Calculated properties

Compound, Symmetry, Case, Theory, Remark, Result
PtFeCo₆ intermetallic, Cmmm, -, DFT (r2SCAN), -, electronic DOS in a window of about ±0.2 eV centered on the Fermi energy 0.770 states/eV per atom; spin polarization P close to the Fermi level -66.50 %; G_VRH 81.02 GPa; Hill Young's modulus EH 214.9 GPa; largest single-site spin moment (m_max) 3.087 μB; ν_VRH 0.326
ZrRh intermetallic, Cmmm, -, LAK, -, electronic DOS in a window of about ±0.2 eV centered on the Fermi energy 0.816 states/eV per atom; ⟨vF⟩ 4.641 10⁵ m/s
AlGa intermetallic, R3̄m, "ε_biax = -1.5% in the (0001) plane, all other strains zero", OFR2, -, electronic DOS in a window of about ±0.2 eV centered on the Fermi energy 0.384 states/eV per atom; ⟨vF⟩ 14.19 10⁵ m/s; strain energy 5.810 meV/atom; direction-averaged in-plane stress σip (positive for tension) -2.991 GPa
Tm2O2Se, P-3m1, -, SCAN+rVV10, -, electronic DOS in a window of about ±0.2 eV centered on the Fermi energy 0.619 states/eV per atom; spin polarization P close to the Fermi level -92.84 %; largest single-site spin moment (m_max) 1.942 μB
calcium silver mercury arsenide Ca₂AgHgAs₂, P6̄m2, -, hybrid DFT (HSE06), -, electronic DOS in a window of about ±0.2 eV centered on the Fermi energy 0.187 states/eV per atom
cobalt manganese vanadium oxide CoMn₂VO₆, R3, -, optB86b-vdW, doubtful, electronic DOS in a window of about ±0.2 eV centered on the Fermi energy 0.432 states/eV per atom; largest single-site spin moment (m_max) 3.569 μB
Mo2RhPt, Cmmm, -, PBEsol+SOC, -, electronic DOS in a window of about ±0.2 eV centered on the Fermi energy 0.748 states/eV per atom
zirconium yttrium selenide Zr₂YSe₄, P2/m, -, GFN1-xTB (tight binding), doubtful: it relaxed to a cell whose proportions differ from the given one's by over 8%, electronic DOS in a window of about ±0.2 eV centered on the Fermi energy 4.095 states/eV per atom
In3Sb2As, I4/mmm, "+1.6% uniaxial strain along [110], other dimensions held", MS-PBEl, -, electronic DOS in a window of about ±0.2 eV centered on the Fermi energy 0.572 states/eV per atom
calcium iron platinum silicide CaFePtSi₂, I4̄m2, -, DFT-PBEsol, -, electronic DOS in a window of about ±0.2 eV centered on the Fermi energy 0.431 states/eV per atom
lanthanum nickel gallium germanide La₂NiGa₄Ge₂, I4/mmm, -, vdW-DF2, -, electronic DOS in a window of about ±0.2 eV centered on the Fermi energy 0.539 states/eV per atom
CrMoAs2, Pmc21, -, LAK, -, electronic DOS in a window of about ±0.2 eV centered on the Fermi energy 0.642 states/eV per atom
HfMn₄Zn intermetallic, F4̄3m, -, DFT-PBEsol, -, electronic DOS in a window of about ±0.2 eV centered on the Fermi energy 1.164 states/eV per atom
TiHf2TaSi4, Pmmm, "+1.5% uniaxial strain along [100], other dimensions held", DFT (r2SCAN), -, electronic DOS in a window of about ±0.2 eV centered on the Fermi energy 0.488 states/eV per atom; strain energy 2.799 meV/atom; longitudinal stress in uniaxial tension (+) or compression (−) 3.815 GPa
TiPt₂Se₄Te₂, Cm, in the ZrPt₂Se₄Te₂ lattice, vdW-DF-C09, -, electronic DOS in a window of about ±0.2 eV centered on the Fermi energy 0.260 states/eV per atom
MoAg intermetallic, Pmma, -, DFT (LDA), -, electronic DOS in a window of about ±0.2 eV centered on the Fermi energy 0.853 states/eV per atom; ⟨vF⟩ 3.737 10⁵ m/s
CoNi₃Cu₄ intermetallic, R3m, -, DFT (r2SCAN), -, electronic DOS in a window of about ±0.2 eV centered on the Fermi energy 0.700 states/eV per atom; spin polarization P close to the Fermi level -55.08 %; largest single-site spin moment (m_max) 1.944 μB
Cu₂SnSe₂Te, Imm2, -, rev-vdW-DF2, -, electronic DOS in a window of about ±0.2 eV centered on the Fermi energy 0.082 states/eV per atom
TiNiCu2, P21/m, -, DFT (r2SCAN), -, electronic DOS in a window of about ±0.2 eV centered on the Fermi energy 0.599 states/eV per atom; G_VRH 47.62 GPa; Hill Young's modulus EH 130.2 GPa; total energy with respect to the P4/nmm structure 42.69 meV/atom; ν_VRH 0.368; vL (polycrystal) 5.386 km s⁻¹
niobium vanadium molybdenum carbide Nb₃VMoC₅, Cm, -, DFT (r2SCAN), -, electronic DOS in a window of about ±0.2 eV centered on the Fermi energy 0.449 states/eV per atom
Ti₂IrGa₃ intermetallic, R3̄m, -, DFT-PBEsol, -, electronic DOS in a window of about ±0.2 eV centered on the Fermi energy 0.704 states/eV per atom
barium platinum nitride BaPtN, P4₂/mmc, -, LAK, -, electronic DOS in a window of about ±0.2 eV centered on the Fermi energy 0.308 states/eV per atom
cobalt nickel chloride CoNiCl₆, P3̄1m, -, MS-PBEl, "doubtful: the average over energy may be far from the value at the Fermi level itself, and can even change the other way", electronic DOS in a window of about ±0.2 eV centered on the Fermi energy 0.485 states/eV per atom
W₃Mo₃Pt₂ intermetallic, P4̄m2, (001)-plane biaxial strain: -1.2%, optPBE-vdW, -, electronic DOS in a window of about ±0.2 eV centered on the Fermi energy 0.843 states/eV per atom; strain energy 4.246 meV/atom; direction-averaged in-plane stress σip (positive for tension) -3.364 GPa
FePt2Rh, I-4m2, -, DFT-PBEsol, -, electronic DOS in a window of about ±0.2 eV centered on the Fermi energy 1.250 states/eV per atom; ⟨vF⟩ 2.672 10⁵ m/s; spin polarization P close to the Fermi level 4.07 %; largest single-site spin moment (m_max) 2.979 μB; E_MAE (easy axis > 0) -0.832 meV/atom; E_MCA/V (easy axis positive) -9.595 MJ/m³
Sn₃S₂Te₄, P3m1, uniaxial strain ∥ [112̄0]: +3%, vdW-DF-C09, -, electronic DOS in a window of about ±0.2 eV centered on the Fermi energy 0.420 states/eV per atom
YZr₂Al₄ intermetallic, I4/mmm, -, SOGGA, -, electronic DOS in a window of about ±0.2 eV centered on the Fermi energy 1.002 states/eV per atom
FePt₆Ni intermetallic, P4/mmm, (001)-plane biaxial strain: -1%, WC, -, electronic DOS in a window of about ±0.2 eV centered on the Fermi energy 1.113 states/eV per atom; largest single-site spin moment (m_max) 3.150 μB
calcium lanthanum yttrium telluride CaLaY₂Te₄, P2/m, uniaxial strain ∥ [001]: +0.8%, DFT-PBEsol, -, electronic DOS in a window of about ±0.2 eV centered on the Fermi energy 0.524 states/eV per atom; strain energy 0.249 meV/atom; longitudinal stress in uniaxial tension (+) or compression (−) 0.339 GPa
Pd₂Pb intermetallic, P6₃/mmc, -, DFT (r2SCAN), -, electronic DOS in a window of about ±0.2 eV centered on the Fermi energy 0.474 states/eV per atom
Si₄CSn₃, Pmm2, (001)-plane biaxial strain: -2%, TM, -, electronic DOS in a window of about ±0.2 eV centered on the Fermi energy 0.153 states/eV per atom
BaSrAu₃Al₄As, Pmm2, -, hybrid DFT (HSE06), -, electronic DOS in a window of about ±0.2 eV centered on the Fermi energy 0.392 states/eV per atom